1. Ga-Zn-O in the amorphous phase (Ga:Zn at. ratio 1:2), Zn atom (with a share of the trapped electrons; neighbours O at 1.90 and 2.13 Å; nearest metal Zn at 2.38 Å; 1.71 Å from the defect) at an O vacancy with one H 4.0 Å away (charge -1; as H on metal; the missing O was bonded to 1 Ga and 2 Zn; the metals nearest to the vacant site are Zn at 1.4 Å, Zn at 1.7 Å, Ga at 2.1 Å, Ga at 3.1 Å and Zn at 3.2 Å): HSE06 ΔSCF on r2SCAN geometries (remark: not checked against measurements; a learned potential made the glass; metals trap two of the electrons, and in HSE06 such forms are almost never as stable as charge +1; without the cell's charged background, about 0.2 eV higher per unit of positive charge) zinc 2p core-level binding energy minus its mean value in the film without defects -0.03 eV